DFT results

| Formula | System | Functional | Remark | Result |
|---|---|---|---|---|
| otherwise clean Si(111)-2×2 with adatoms | band of the Ge-H stretch of GeH bonded to three Si (one mode per cell) at the reacting site before the step Cl* + H* → HCl(g) (at an adatom and the nearest rest atom (Si-Cl and Ge-H)), 1.5 nm² cell | PBEsol | not checked against measurements; rough, from few k-points | I$_{IR}$ per cell (in-plane, x + y) 0.1 km/mol |
| amorphous HfO2 with 6.7 OH per nm² | band of the bend of OH bonded to two Hf (mixed with the antisymmetric Hf-O stretch of OH bonded to two Hf; the 5th highest in wavenumber of 5 such; one mode per cell) at the reacting site before the step O-HfCl3* + H2O → O-HfCl2(OH)* + HCl (earlier: HfCl4 binds at O-H and loses Cl as HCl), 1.2 nm² cell | r2SCAN+rVV10 | not checked against measurements; one small patch, and a learned potential made the glass | infrared band strength per cell for out-of-plane polarisation 0.6 km/mol |
| amorphous SiO$_2$ with 4.1 OH/nm² | band of the skeletal bend at CH bonded to two C and Ru (mixed with the bend of CH bonded to two C and Ru; skeletal bend at Ru bonded to five C and two O; one mode per cell) at the reacting site before the step O-H* + O-Ru(EtCp)* → (O)2Ru* + EtCpH (earlier: Ru(EtCp)(dmpd) binds at O-H and loses dmpd as Hdmpd; dmpd = 2,4-dimethylpentadienyl), slab model with a cell area of 1.5 nm² | PBEsol | not checked against measurements; one small patch, and a learned potential made the glass; rough, from few k-points | I$_{IR}$ per cell (in-plane, x + y) 0.7 km/mol |
| hydroxyl-terminated α-Al$_2$O$_3$(0001) (15.3 μ-OH/nm²) | band of the bend of CH bonded to two C and Ru (mixed with the C-C stretch of CH bonded to two C and Ru; umbrella of CH3 bonded to C; the highest in wavenumber of 5 such; 2 modes per cell) at the reacting site after the step O-H* + Ru(EtCp)2 → O-Ru(EtCp)* + EtCpH, slab model with a cell area of 1.4 nm² | r2SCAN+rVV10 | not checked against measurements; the product may have lower forms | infrared band strength per cell for out-of-plane polarisation 0.4 km/mol |
| amorphous InGaZnO$_4$ with 6.9 OH/nm² | band of the antisymmetric C-H stretch of CH3 bonded to N (the higher in wavenumber of 2 such; 2 modes per cell) at the reacting site before the step O-H* + O-SiMe2(NMe2)* → (O)2SiMe2* + HNMe2 (earlier: SiMe2(NMe2)2 binds at O-H and loses NMe2 as HNMe2), slab model with a cell area of 1.2 nm² | rev-vdW-DF2 | not checked against measurements; one small patch, and a learned potential made the glass | infrared band strength per cell for out-of-plane polarisation 2.1 km/mol |
| NH$_2$/NH-terminated β-Si$_3$N$_4$(0001) (6.0 NH$_2$ nm⁻², 6.0 NH nm⁻²) | band of the symmetric N-H stretch of weakly hydrogen-bonded NH2 bonded to Hf and Si (the lower in wavenumber of 2 such; one mode per cell) at the reacting site after the step N-HfCl2(NH2)* + NH3 → N-HfCl(NH2)2* + HCl (earlier: HfCl4 binds at N-H and loses Cl as HCl, then NH3 replaces the grafted group's Cl with NH2, releasing HCl), slab model with a cell area of 1.5 nm² | rev-vdW-DF2 | not checked against measurements; the product may have lower forms | infrared band strength per cell for out-of-plane polarisation 24 km/mol |
| bare Mo(110) surface | band of the antisymmetric Mo-C stretch of C bonded to Co, three Mo and O (the higher in wavenumber of 2 such; one mode per cell) at the reacting site after the step CoCp(CO)2 → Co(C5H5)(CO)* + CO*, slab model with a cell area of 1.1 nm² | PBEsol | not checked against measurements; the product may have lower forms | infrared band strength per cell for out-of-plane polarisation 0.3 km/mol |
| bare Ru(0001) surface | band of the skeletal bend at N bonded to two C and two Ru (mixed with the Ru-C stretch of CH2 bonded to N and Ru; one mode per cell) at the reacting site after the step NMe2* → MeN=CH2* + H* (earlier: NMe2 is adsorbed alone), slab model with a cell area of 1.0 nm² | PBEsol | not checked against measurements; the product may have lower forms | infrared band strength per cell for out-of-plane polarisation 0.1 km/mol |